monoclinic F6InRh (No. 12), sheet, 3L by rVV10 (remark: doubtful) => hole eff. mass (directional harmonic avg.) 5.291 m0
monoclinic ordered Fr2Sb0.5As2.5 (No. 8) by hybrid DFT (HSE06) => hole eff. mass (directional harmonic avg.) 0.588 m0, Fr2Sb3–Fr2As3 mixing energy (Fmmm endmembers as reference) 9.223 meV per atom
Al4Ir2Mn, (0001) film, thickness t ≈ 13 Å (ordered-cell indices), Sn substitution at the outermost Al sites by HSE03 => calculated VBM–CBM gap 0.00 eV
orthorhombic GaInO4Sr (No. 74) by hybrid DFT (HSE06) => enthalpy of formation -2.02 eV/atom
monoclinic ordered PbS0.2Te0.8 (010) surface (No. 12), 4.5 Å thick by rev-vdW-DF2 => conduction band minimum below the vacuum level 3.52 eV
Fe2As2TeSe (P-1) by DFT (PBEsol) => FeAsTe–FeAsSe mixing energy (P21/c endmembers as reference) 18.46 meV per atom
trigonal CsF6LiZr (11-20) surface (No. 149), 8.2 Å thick by DFT-LDA => ionization potential 7.00 eV
cubic AuSnZr6 (No. 200), neutral tin-on-gold antisite defect (SnAu), 32-atom host supercell by HISS => DOS near E_F (about ±0.4 eV) 0.657 states/eV per atom
orthorhombic ordered PtGe0.5Sn0.5 (100) surface (No. 59), 7.9 Å thick by DFT (r2SCAN) => vacuum work function 4.75 eV
hexagonal As2Ba3BiNa3 (10-10) surface (No. 189), 21.2 Å thick by hybrid DFT (HSE06) => surface energy per unit area 0.52 J/m2
orthorhombic strontium hafnate (SrHfO3) (No. 63), substitutional scandium impurity at the strontium site (ScSr) (8-fold site), substituted fraction x = 1/8 by DFT (r2SCAN) => cell parameter a 8.060 angstrom, b-axis length 8.190 angstrom, unit-cell parameter c 8.190 angstrom, mean dopant-site bond length (CN = 8) 2.602 angstrom, atomic volume change ΔΩ/Ω_0 -1.203 %
monoclinic Pb3SSeTe (No. 5) by DFT (r2SCAN) => cell volume per atom 30.3 A^3/atom
orthorhombic Co3Si (001) surface (No. 63), 10.9 Å thick by DFT (r2SCAN) => net magnetic moment μ 1.04 μ_B/atom
Pd2Au2Bi (P4/mbm) by hybrid DFT (HSE06) => DOS near E_F (about ±0.2 eV) 0.386 states/eV per atom
Al4CoIr5, (110) film, ~8 Å thick, outermost Co replaced by Cu by HISS => net magnetic moment μ 0.21 μ_B/atom
TiAu3Zn2 (P4/mmm), (110) surface, 10.8 Å film by hybrid DFT (HSE06) (remark: doubtful) => spin polarization near E_F 14.58 %